First-principles data

Formula, Space group, Method, Remark, Enthalpy of formation [eV/atom]
MgCd3SeTe3, Amm2, PBEsol, -, -0.5
SrMgCdH6, P312, SCAN+rVV10, -, -0.2
CuInSi2O6, R32, HSE06, -, -1.9
ZnIn2Te4, I-4, PET-OMat-S (machine-learned potential), -, -0.4
ordered ZnSnSe1.5Te0.5, Cm, vdW-DF2, -, -0.5
Ge3Pb3C2, Pmm2, LDA, -, 0.6
Ba4As5P7, P1, HSE06, -, -0.7
CaLiSb, I4/mmm, PBEsol+D3(BJ), doubtful: it includes the strain energy of another functional's geometry, -0.8
CsMgZn3Bi3, Pmm2, r2SCAN+SOC, doubtful: it includes the strain energy of another functional's geometry, -0.2
Sr2CaInN3, P4/mmm, rSCAN, doubtful: it includes the strain energy of another functional's geometry, -0.5
WNi4Cu, F-43m, HSE06, doubtful: it includes the strain energy of another functional's geometry, 0.3
Ca2ZnO3, Cmc2_1, PBEsol, -, -2.4